DFT results

[r2SCAN+D4] BiTa3Te5 in No. 8: mass density = 9.51 g/cm3, formation energy ΔEcp relative to the most competing phases = 84 meV atom⁻¹, total density of states (TDOS) at EF = 0.36 per eV per atom
[r2SCAN] CmBN2 in No. 167: mass density = 9.95 g/cm3, formation energy ΔEcp relative to the most competing phases = -4 meV atom⁻¹, E_coh = 6.37 eV/atom